Simulation summary

| Crystal | Symmetry | Case | Theory | Calculated band gap [eV] |
|---|---|---|---|---|
| calcium tantalum sulfide CaTa2S4 | Pnnm, orthorhombic | - | HSE | 0.8 |
| NaLi2AsO4 | I-42m, tetragonal | - | HSE | 6.2 |
| sodium gold phosphide NaAu2P3 | C2/c, monoclinic | start: r²SCAN | GW (G0W0@r2SCAN) | 1.1 |
| Th6O6Te5Cl2 | I4mm, tetragonal | - | HSE | 0.8 |
| barium hafnium tin oxide Ba2HfSnO6 | P4/mmm, tetragonal | - | HSE | 4.0 |
| potassium cyanide | Pmmn, orthorhombic | - | r²SCAN | 5.7 |
| sodium magnesium gallium sulfide NaMg2GaS4 | I-42m, tetragonal | - | r²SCAN | 3.7 |
| SnAs2S | Pmn21, orthorhombic | - | r2SCAN+rVV10 | 0.6 |
| ThOF2 | P63/mmc | - | HSE | 7.2 |
| sodium cobalt sulfide NaCoS2 | R-3m, rhombohedral | - | DD-r2SCANH | 2.0 |
| U-Co-Ni compound UCoNi | Imma, orthorhombic | - | r²SCAN | 0.0 |
| RbNa2BO3 | Pmmn | - | HSE | 4.8 |